Calculated properties

HSE06-D3(BJ)//r²SCAN+rVV10 with a ωB97M-V cluster correction gives the reaction SiHCl3(g) → SiCl3* + H* (dissociative adsorption) at the two atoms of one dimer (bare Si and bare Si) on otherwise H-passivated Si(001)-2×1 surface (slab model with a 2.36 nm² lateral cell) (remark: r2SCAN+rVV10 missed its lab check on barriers) an activation barrier relative to the adsorbed state of 0.44 eV, a transition-state energy relative to the separated reactants of -0.05 eV, an activation energy for the back reaction of 2.63 eV and an energetic span δE, max(Ej − Ei) with state j after state i of 0.44 eV.

r²SCAN+rVV10 predicts that the reaction SiMe2(nBu)(NMe2) → SiC8H21N(H)* (in which the surface's O-H bond parts, with what it took from the surface in brackets; SiMe2(nBu)(NMe2) = butyl(dimethylamino)dimethylsilane) on a-SiO2 with an OH site density of 4.1 sites/nm² (1.45 nm² of surface per supercell) (remark: this method missed its lab check on barriers; one patch of a glass that a learned potential made; the saddle may be that of another motion; the slab has a lower form) has an activation energy from the adsorbed state of 0.38 eV and a transition-state energy relative to the separated reactants of -0.83 eV.